When SrF2 (Fm-3m) is measured, the highest zone-centre phonon is 383 cm⁻¹ (fluorite, 300 K). cubic strontium fluoride was studied in GGA-PBEsol (remark: without LO-TO splitting), where its highest zone-center phonon frequency equals 283 cm⁻¹.
Within r2SCAN meta-GGA, Al$_{2}$BaGa$_{2}$O$_{8}$Sr (space group P-3, #147) ((0001) biaxial strain, ε = +1%) (remark: without LO-TO splitting) is found to have a highest zone-center phonon frequency of 910 cm⁻¹.
Within r2SCAN meta-GGA, Cd$_{2}$Mg$_{2}$STe$_{5}$Zn$_{2}$ (space group C2, #5) (remark: without LO-TO splitting) is found to have a highest zone-center phonon frequency of 310 cm⁻¹.
Within HSE06 hybrid DFT, Sn6S5Se (space group C2/m) (remark: without LO-TO splitting) is found to have a highest zone-center phonon frequency of 213 cm⁻¹.
Rb₂TlKH₄ (space group Cmmm, #65) (cell parameters taken from CsRb₂KH₄) was studied in revPBE0 (remark: without LO-TO splitting), where its highest zone-center phonon frequency equals 694 cm⁻¹.
Within GGA-PBEsol, titanite-type CaGe2O5 (space group C2/c) (+1% biaxial strain in the (001) plane) (remark: without LO-TO splitting) is found to have a highest zone-center phonon frequency of 832 cm⁻¹.
Sr2AuO4 (space group I4/mmm) (on the lattice of Sr2CuO4) was studied in HSE06 hybrid DFT (remark: without LO-TO splitting), where its highest zone-center phonon frequency equals 908 cm⁻¹.
Within r²SCAN+D3(BJ), CdI$_{6}$Pb$_{2}$ (space group P-31m, #162) (remark: without LO-TO splitting) is found to have a highest zone-center phonon frequency of 120 cm⁻¹.
Within PET-OMat-S (machine-learned potential), CsLi$_{2}$Sb (space group Pmmn, #59) (remark: without LO-TO splitting) is found to have a highest zone-center phonon frequency of 381 cm⁻¹.
Within r2SCAN meta-GGA, GaLi$_{2}$O$_{4}$V (space group I-4, #82) (remark: without LO-TO splitting) is found to have a highest zone-center phonon frequency of 684 cm⁻¹.
Ca$_{2}$MgY (space group P4mm, #99) was studied in GGA-PBEsol (remark: without LO-TO splitting), where its highest zone-center phonon frequency equals 210 cm⁻¹.
Cu$_{2}$LaSn$_{3}$ (space group P6/mmm, #191) was studied in HSEsol (remark: without LO-TO splitting), where its highest zone-center phonon frequency equals 196 cm⁻¹.
Within HSE06 hybrid DFT, AgMg$_{6}$Rh (space group I4/mmm, #139) (remark: without LO-TO splitting) is found to have a highest zone-center phonon frequency of 262 cm⁻¹.
Within PET-OMAD-S (machine-learned potential), PbSe$_{3}$TeZn$_{3}$ (space group R3m, #160) (at the lattice parameters of CdZn$_{3}$Se$_{3}$Te) (remark: without LO-TO splitting) is found to have a highest zone-center phonon frequency of 247 cm⁻¹.
HfSc$_{2}$Te$_{4}$ (space group Cmmm, #65) was studied in SevenNet-0 (machine-learned potential) (remark: without LO-TO splitting), where its highest zone-center phonon frequency equals 202 cm⁻¹.
Within r2SCAN meta-GGA, tetragonal iron disilicide ((001) biaxial strain, ε = -0.8%) (remark: without LO-TO splitting) is found to have a highest zone-center phonon frequency of 559 cm⁻¹.